When a surface Ir atom (bonded to 9 Ir, and to O of the adsorbate; 1.2 Å below the adsorbate-free surface's top heavy atom) beside intact adsorbed EtCOOH on Ir(111) with a quarter monolayer of O adsorbed at fcc hollows in a (2×2) pattern (surface coverage 0.98 nm⁻²) is calculated with RPBE ΔSCF on r2SCAN+rVV10 geometries (remark: its lab check passed, but had no case like this; at best metastable, as a reacted form is lower), the Ir 4f7/2 core-level binding energy relative to E_F (calibrated against one experimental peak) is 60.54 eV and the Ir 4f7/2 CLS relative to the substrate component is -0.27 eV.